DFT results

HSE06 predicts that tetragonal TiTa$_{2}$Nb$_{3}$ in P4/mmm (+3% uniaxial deformation along [110], cell otherwise fixed) has a min. optical phonon freq. at Γ (imag. as negative) of 37.12 cm⁻¹. r²SCAN+D3(BJ) predicts that TaO2 in P-3m1 has a min. optical phonon freq. at Γ (imag. as negative) of 320.7 cm⁻¹. r²SCAN+D3(BJ) gives monoclinic Mo$_{2}$WSe$_{6}$ in Cm a min. optical phonon freq. at Γ (imag. as negative) of 116.7 cm⁻¹. r2SCAN gives β-Ga2O3 in C2/m (+3% biaxial strain in the (010) plane) a min. optical phonon freq. at Γ (imag. as negative) of 108.2 cm⁻¹, a mean electronic dielectric constant ε$_{∞}$ of 3.863 and a polarization-averaged long-wavelength refractive index of 1.966. Measurements on unstrained Ga2O3 (β, C2/m) find an electronic permittivity of 3.57 and a refractive index of 1.95 (at 800 nm, approximate, anisotropy very small). PBEsol gives ScAl3N4 in Amm2 a min. optical phonon freq. at Γ (imag. as negative) of 171.7 cm⁻¹, an orientation-averaged phonon thermal conductivity at 300 K of 81.15 W/m·K and a Tr(κ$_{L}$)/3 at 300 K with zero isotopic mass variance of 81.22 W/m·K. GFN1-xTB (tight binding) predicts that tetragonal InGa$_{2}$P$_{3}$ in I$\bar{4}$m2 (under 8 GPa) has a min. optical phonon freq. at Γ (imag. as negative) of 51.80 cm⁻¹. PET-MAD-S 1.6 (machine-learned potential) gives MoW3O12 in Pm (+1.6% biaxial strain in the (001) plane, other dimensions held) a min. optical phonon freq. at Γ (imag. as negative) of -180.1 cm⁻¹. HISS predicts that tetragonal ZrCoNiSi$_{2}$ in I$\bar{4}$m2 has a min. optical phonon freq. at Γ (imag. as negative) of 177.5 cm⁻¹. PBEsol predicts that orthorhombic BaSrPt$_{2}$Ga$_{2}$Sn$_{4}$ in Amm2 has a min. optical phonon freq. at Γ (imag. as negative) of 57.64 cm⁻¹. HISS gives tetragonal Pd$_{5}$AgS in P4/mmm a min. optical phonon freq. at Γ (imag. as negative) of 63.72 cm⁻¹. PET-OMat-S (machine-learned potential) predicts that CdZn2Se3 in P3m1 (at 1.5 GPa) has a min. optical phonon freq. at Γ (imag. as negative) of 36.14 cm⁻¹. Hartree-Fock+SOC gives orthorhombic BaCa$_{2}$O$_{3}$ in Immm a min. optical phonon freq. at Γ (imag. as negative) of -30.83 cm⁻¹. PBEsol predicts that NiSbAs in Pmn21 has a min. optical phonon freq. at Γ (imag. as negative) of 94.84 cm⁻¹. r²SCAN+rVV10 predicts that PdTeO3 in P21/m (+1% biaxial strain in the (001) plane) has a min. optical phonon freq. at Γ (imag. as negative) of 89.40 cm⁻¹. r²SCAN+rVV10 predicts that trigonal NiRe$_{2}$O$_{8}$ in P$\bar{3}$m1 (+1% equibiaxial strain in (0001)) has a min. optical phonon freq. at Γ (imag. as negative) of -27.64 cm⁻¹. r2SCAN predicts that Pt2Cu3 in R-3m (-2.4% biaxial strain in the (0001) plane) has a min. optical phonon freq. at Γ (imag. as negative) of 42.80 cm⁻¹. LDA predicts that hexagonal diamond Si (-0.75% equibiaxial strain in (0001)) has a min. optical phonon freq. at Γ (imag. as negative) of 95.06 cm⁻¹. CHGNet 0.3.0 (machine-learned potential) gives orthorhombic Ni$_{5}$Al$_{3}$ in Cmmm (+1% equibiaxial strain in (010)) (remark: doubtful: it relaxed to a cell whose proportions differ from the given one's by over 8%) a min. optical phonon freq. at Γ (imag. as negative) of 64.69 cm⁻¹. PBEsol gives hexagonal Mg$_{3}$BN$_{3}$ in P6$_{3}$/m (under 12 GPa) a min. optical phonon freq. at Γ (imag. as negative) of 250.8 cm⁻¹, an orientation-averaged phonon thermal conductivity at 300 K of 26.33 W/m·K, a κ$_{lat}$ ⊥ c at 300 K of 25.35 W/m·K, a lattice thermal conductivity κ$_{L}$ along c at 300 K of 28.30 W/m·K and a Tr(κ$_{L}$)/3 at 300 K with zero isotopic mass variance of 27.52 W/m·K. r2SCAN predicts that rhombohedral Zn$_{3}$MoO$_{6}$ in R3 has a min. optical phonon freq. at Γ (imag. as negative) of 65.53 cm⁻¹, a mean electronic dielectric constant ε$_{∞}$ of 5.526, a polarization-averaged long-wavelength refractive index of 2.351 and a birefringence (n$_{e}$ − n$_{o}$) of -0.100. PBEsol gives thortveitite-type In$_{2}$Si$_{2}$O$_{7}$ a min. optical phonon freq. at Γ (imag. as negative) of 106.3 cm⁻¹. r2SCAN predicts that tetragonal AgAl$_{3}$As$_{2}$Te$_{2}$ in P$\bar{4}$m2 has a min. optical phonon freq. at Γ (imag. as negative) of 33.29 cm⁻¹, a mean electronic dielectric constant ε$_{∞}$ of 8.006 and a polarization-averaged long-wavelength refractive index of 2.829. HSE06 predicts that monoclinic V$_{2}$Au in C2/m has a min. optical phonon freq. at Γ (imag. as negative) of 95.34 cm⁻¹. r2SCAN predicts that monoclinic Mg$_{2}$CdZnTe$_{4}$ in Cm (+1.5% uniaxial deformation along [010], cell otherwise fixed) has a min. optical phonon freq. at Γ (imag. as negative) of 37.11 cm⁻¹, a mean electronic dielectric constant ε$_{∞}$ of 6.123 and a polarization-averaged long-wavelength refractive index of 2.474.